DFT results

| Formula | Space group | System | Method | Remark | Result |
|---|---|---|---|---|---|
| Sr2CuFeO3S | P4/nmm | (100) surface, 9.6 Å film | HSE03 | doubtful: a reported test of magnetic order or of stability may not show what is said of it | magnetic moment per atom 0.62 μB per atom |
| monoclinic PtPdTe<sub>2</sub>Se<sub>2</sub>(010) surface | P2<sub>1</sub>/c, no. 14 | slab thickness = 6.5 Å | GGA-PBEsol | doubtful: this method may have relaxed the cell to another structure than the given one | conduction band minimum below the vacuum level 4.90 eV |
| Ta<sub>2</sub>WTiC<sub>4</sub> | - | film with its surfaces parallel to the (100) planes, about 9 Å thick, with vanadium in place of the outermost titanium | r²SCAN | - | work function Φ 3.71 eV |
| MgAuSb | - | film with its surfaces parallel to the (110) planes, thickness ≈ 11 Å, indices referred to the ordered cell | r²SCAN | - | average DOS within approximately ±0.2 eV of the Fermi level 0.205 states/eV per atom |
| monoclinic ordered Sn<sub>0.4</sub>Ge<sub>0.6</sub> | C2/m, no. 12 | B<sub>Ge</sub> (site 2 of 3), on 1 of 18 sublattice sites | HSE | - | substitutional energy 1.76 eV |
| bct In | - | - | GGA-PBEsol | - | average DOS within approximately ±0.4 eV of the Fermi level 0.486 states/eV per atom |
| tetragonal Co<sub>3</sub>Ni<sub>4</sub>Al<sub>7</sub> | P4mm, no. 99 | Fe<sub>Al</sub> (site 1 of 7), Fe doping level: 14.3% | LAK | - | spin polarization near E<sub>F</sub> -21.14 %; maximum atom-resolved spin moment 3.286 μ_B |
| hexagonal Hf<sub>5</sub>MoN<sub>6</sub> | P-6m2, no. 187 | Hf<sub>Mo</sub> (q = 0), 48-atom supercell | r²SCAN | - | average DOS within approximately ±0.4 eV of the Fermi level 0.314 states/eV per atom |
| hexagonal YPdAs | P6<sub>3</sub>mc, no. 186 | - | GGA-PBEsol | - | average DOS within approximately ±0.2 eV of the Fermi level 0.209 states/eV per atom; Voigt–Reuss–Hill shear modulus 47.09 GPa; Hill Young's modulus E<sub>H</sub> 124.0 GPa; elastic stiffness coefficient c<sub>11</sub> 210.9 GPa; elastic stiffness coefficient c<sub>12</sub> 126.0 GPa; elastic stiffness coefficient c<sub>13</sub> 66.69 GPa |
| Nb2CuZn3 | P63/mmc | Li substituting for Zn, 1 in 18 | r²SCAN | - | average DOS within approximately ±0.4 eV of the Fermi level 0.832 states/eV per atom |
| trigonal Hg<sub>2</sub>Zn<sub>4</sub>S<sub>5</sub>Se | P3m1, no. 156 | S<sub>Hg</sub> (q = 0) (site 1 of 2), pure-element reservoirs, 36-atom supercell | HSE | doubtful: it includes the strain energy of another functional's geometry | defect formation enthalpy ΔH<sub>f</sub> 2.22 eV |
| beta-Nb<sub>2</sub>C | P-31m, no. 162 | - | PBEsol+DMFT | - | maximum dynamically screened moment of a d shell in the paramagnetic state 0.045 μ_B; largest equal-time local magnetic moment of any d shell 1.691 μ_B |